First-principles data

hydroxylated Al<sub>2</sub>O<sub>3</sub>(0001) of the α phase, with 15.3 bridging OH groups per nm², reaction O-H* + O-Ti(OH)3* → (O)2Ti(OH)2* + H2O (condensation; following O-H* + TiCl4 → O-TiCl3* + HCl and then O-TiCl3* + H2O → O-TiCl2(OH)* + HCl and then O-TiCl2(OH)* + H2O → O-TiCl(OH)2* + HCl and then O-TiCl(OH)2* + H2O → O-Ti(OH)3* + HCl; the grafted Ti is bonded to one O and two OH of the surface), 1.37 nm² supercell by r2SCAN+rVV10 (remark: charges from the smooth valence density) → AIM charge of the reacting H atom in the transition structure 0.63 e, AIM charge of the reacting Ti atom in the transition structure 2.31 e
amorphous SiO<sub>2</sub> with 4.1 × 10¹⁴ OH groups/cm², reaction O-H* + O-La(C5H5)2* → (O)2La(C5H5)* + CpH (later ligand exchange; following O-H* + LaCp3 → O-La(C5H5)2* + CpH; the grafted La is bonded to one O and two OH of the surface), 1.45 nm² supercell by r2SCAN+rVV10 (remark: one patch of a glass that a learned potential made; charges from the smooth valence density) → AIM charge of the reacting H atom in the transition structure 0.48 e, AIM charge of the reacting O atom in the transition structure -1.47 e, AIM charge of the reacting La atom in the transition structure 2.09 e
hydroxylated wz-ZnO(0001) at a bridging-OH density of 5.6 nm⁻², reaction O-H* + SiCl4 → O-SiCl3* + HCl (first ligand exchange), 1.08 nm² supercell by r2SCAN+rVV10 (remark: the polar slab has an unscreened field; the saddle covers only part of the step; charges from the smooth valence density) → AIM charge of the reacting H atom in the transition structure 0.65 e, AIM charge of the reacting Si atom in the transition structure 2.95 e, AIM charge of the reacting Cl atom in the transition structure -0.73 e
hydroxylated monoclinic HfO2(-111), with 2.3 terminal OH, 2.3 bridging OH and 2.3 H2O per nm², reaction O-H* + Ti(OiPr)4 → O-Ti(OiPr)3* + iPrOH (first ligand exchange), 1.31 nm² cell by r2SCAN+rVV10 → Bader partial charge of the reacting hydrogen atom at the transition state 0.63 e, Bader partial charge of the reacting titanium atom at the transition state 2.32 e